Compound	Symmetry	Method	Remark	Total magnetic moment per atom [μB/atom]
La6Mg23Si	Fm-3m	r²SCAN	-	0.0
Ba4Al2O7	P63/mmc	GGA-PBEsol	-	0.0
YAgO2	I41/amd	r²SCAN	-	0.0
Ba6Hf5TiO18	C2/m	r²SCAN	-	0.0
ScRu3B	Pm-3m	r²SCAN	-	0.0
PbCO3	P63mc	rev-vdW-DF2	-	0.0
Ga4Al2O9	P-3c1	HSE	-	0.0
PdPt2S3	Pmmm	r²SCAN	-	0.0
NiCuP4	P2/m	r²SCAN	-	0.0
RuAl2	P63/mmc	HSE06+D3	-	0.0
Li3Ti4PdPt3In3Sn	Cm	r2SCAN+rVV10	-	0.0
Be6BC2	Immm	r²SCAN	-	0.0
HgZnS2	I-42d	r2SCAN+rVV10	-	0.0
Ca6MgZrIr	P4/nmm	r²SCAN	the magnetic order is undecided	0.1
LiRh2Ga3	P-3m1	GGA-PBEsol	-	0.0
DyGaSb2	C2221	r2SCAN+rVV10	4f moments left out	0.0